Calculated properties

Within r2SCAN+rVV10, Mn2PS6 in P-31m (at 300 K) is found to have a lattice thermal conductivity (k$_L$) of 34 W m-1 K-1, an isotope-pure lattice thermal conductivity (LTC) of 34 W m-1 K-1, a κ$_L$ at 100 nm grain size of 19 W m-1 K-1, a phonon thermal diffusivity of 17 mm²/s, an isochoric heat capacity per unit volume of 1.99 MJ/(m³ K) and an anharmonic phonon linewidth as a percentage of phonon frequency (weighted by heat capacity) of 0.38.

Mg$_3$In$_2$S$_6$ in No. 146 (at 300 K) was studied in r2SCAN+rVV10, where its lattice thermal conductivity (k$_L$) equals 4.0 W m-1 K-1, its isotope-pure lattice thermal conductivity (LTC) equals 4.0 W m-1 K-1, its κ$_L$ at 100 nm grain size equals 2.3 W m-1 K-1, its phonon thermal diffusivity equals 2.7 mm²/s, its isochoric heat capacity per unit volume equals 1.51 MJ/(m³ K) and its anharmonic phonon linewidth as a percentage of phonon frequency (weighted by heat capacity) equals 1.4.

Sr2Hf3O8 in C2/m (at 600 K) was studied in DFT-r2SCAN, where its lattice thermal conductivity (k$_L$) equals 3.5 W m-1 K-1, its isotope-pure lattice thermal conductivity (LTC) equals 3.5 W m-1 K-1, its κ$_L$ at 100 nm grain size equals 2.5 W m-1 K-1, its phonon thermal diffusivity equals 1.4 mm²/s, its isochoric heat capacity per unit volume equals 2.56 MJ/(m³ K) and its anharmonic phonon linewidth as a percentage of phonon frequency (weighted by heat capacity) equals 4.3.

CsGa3S5 in P21/c (at 600 K) was studied in r2SCAN+rVV10, where its phononic part of the thermal conductivity for heat flow along the crystallographic a axis equals 0.38 W m-1 K-1, its lattice thermal conductivity along the b axis equals 0.61 W m-1 K-1 and its c-axis lattice thermal conductivity equals 0.74 W m-1 K-1.

uranium nitride chloride in No. 129 (at 600 K) was studied in DFT-r2SCAN, where its lattice thermal conductivity (k$_L$) equals 3.0 W m-1 K-1, its isotope-pure lattice thermal conductivity (LTC) equals 3.0 W m-1 K-1, its κ$_L$ at 100 nm grain size equals 2.6 W m-1 K-1, its phonon thermal diffusivity equals 1.4 mm²/s, its isochoric heat capacity per unit volume equals 2.20 MJ/(m³ K) and its anharmonic phonon linewidth as a percentage of phonon frequency (weighted by heat capacity) equals 5.0.

Li2MgSiO4 in P21/c (at 600 K) was studied in DFT-r2SCAN, where its phononic part of the thermal conductivity for heat flow along the crystallographic a axis equals 5.5 W m-1 K-1, its lattice thermal conductivity along the b axis equals 4.9 W m-1 K-1 and its c-axis lattice thermal conductivity equals 5.4 W m-1 K-1.

iron aluminate in No. 141 (at 600 K) was studied in r2SCAN+U, where its phononic part of the thermal conductivity for heat flow along the crystallographic a axis equals 7.1 W m-1 K-1, its lattice thermal conductivity along the b axis equals 7.1 W m-1 K-1 and its c-axis lattice thermal conductivity equals 6.1 W m-1 K-1.

AgSeO₄ in C2/c (300 K) was studied in DFT-r2SCAN, where its lattice thermal conductivity (k$_L$) equals 2.8 W m-1 K-1, its isotope-pure lattice thermal conductivity (LTC) equals 2.9 W m-1 K-1, its κ$_L$ at 100 nm grain size equals 2.2 W m-1 K-1, its phonon thermal diffusivity equals 1.4 mm²/s, its isochoric heat capacity per unit volume equals 2.01 MJ/(m³ K) and its anharmonic phonon linewidth as a percentage of phonon frequency (weighted by heat capacity) equals 3.7.

HfZr$_2$Se$_6$ in No. 164 (at 300 K) was studied in r2SCAN+rVV10, where its phononic part of the thermal conductivity for heat flow along the crystallographic a axis equals 10 W m-1 K-1, its lattice thermal conductivity along the b axis equals 10 W m-1 K-1 and its c-axis lattice thermal conductivity equals 1.2 W m-1 K-1.

Within DFT-r2SCAN, SrCa$_5$O$_6$ in No. 12 (at 300 K) is found to have a lattice thermal conductivity (k$_L$) of 8.9 W m-1 K-1, an isotope-pure lattice thermal conductivity (LTC) of 9.0 W m-1 K-1, a κ$_L$ at 100 nm grain size of 5.5 W m-1 K-1, a phonon thermal diffusivity of 3.6 mm²/s, an isochoric heat capacity per unit volume of 2.46 MJ/(m³ K) and an anharmonic phonon linewidth as a percentage of phonon frequency (weighted by heat capacity) of 1.9.

LaNbO4 in I41/a (at 300 K) was studied in DFT-r2SCAN, where its phononic part of the thermal conductivity for heat flow along the crystallographic a axis equals 3.3 W m-1 K-1, its lattice thermal conductivity along the b axis equals 3.3 W m-1 K-1 and its c-axis lattice thermal conductivity equals 2.6 W m-1 K-1.

Within r2SCAN+U, Mn$_2$FeCr$_3$O$_8$ in No. 166 (at 300 K) is found to have a phononic part of the thermal conductivity for heat flow along the crystallographic a axis of 26 W m-1 K-1, a lattice thermal conductivity along the b axis of 26 W m-1 K-1 and a c-axis lattice thermal conductivity of 26 W m-1 K-1.

Within DFT-r2SCAN, YAgCr$_2$O$_8$ in No. 119 (at 300 K) is found to have a phononic part of the thermal conductivity for heat flow along the crystallographic a axis of 2.0 W m-1 K-1, a lattice thermal conductivity along the b axis of 2.0 W m-1 K-1 and a c-axis lattice thermal conductivity of 2.2 W m-1 K-1.

BaSrMgSe$_3$ in No. 62 (at 300 K) was studied in r2SCAN+rVV10, where its lattice thermal conductivity (k$_L$) equals 1.7 W m-1 K-1, its isotope-pure lattice thermal conductivity (LTC) equals 1.7 W m-1 K-1, its κ$_L$ at 100 nm grain size equals 1.4 W m-1 K-1, its phonon thermal diffusivity equals 1.2 mm²/s, its isochoric heat capacity per unit volume equals 1.36 MJ/(m³ K) and its anharmonic phonon linewidth as a percentage of phonon frequency (weighted by heat capacity) equals 1.4.

NaLiS in No. 129 (at 600 K) was studied in DFT-r2SCAN, where its phononic part of the thermal conductivity for heat flow along the crystallographic a axis equals 2.1 W m-1 K-1, its lattice thermal conductivity along the b axis equals 2.1 W m-1 K-1 and its c-axis lattice thermal conductivity equals 1.7 W m-1 K-1.

Within DFT-r2SCAN, LiHoO$_2$ in No. 14 (at 600 K) is found to have a lattice thermal conductivity (k$_L$) of 3.4 W m-1 K-1, an isotope-pure lattice thermal conductivity (LTC) of 3.4 W m-1 K-1, a κ$_L$ at 100 nm grain size of 2.7 W m-1 K-1, a phonon thermal diffusivity of 1.1 mm²/s, an isochoric heat capacity per unit volume of 3.06 MJ/(m³ K) and an anharmonic phonon linewidth as a percentage of phonon frequency (weighted by heat capacity) of 5.9.